Hg3Se2Br2 in Pmc21 / HSE06+D3 / magnetic moment: 0.00 μB/atom